Calculated properties

Crystal & Case & Functional & Remark & E$_t$ − E$_v$ (-1/-2), a-HfSiO$_4$ [eV] & Energy from the -1/-2 transition level up to the amorphous HfSiO$_4$ CBM [eV] \\
\hline
interstitial O near the Si(001)/HfSiO$_4$ interface & 0.8 Å into the Si from interface 2, the lower (001) face of Si against HfSiO4, bonded to 2 Si at charge 0, bonded to 1 Hf + 1 Si at charge -2 & hybrid DFT (HSE06) & one site in one model; one charge is only metastable; includes a wider rearrangement of the stack; the defect moves or rebonds away from this site; its depth differs with its charge; this method missed its lab check & 3.29 & 2.61 \\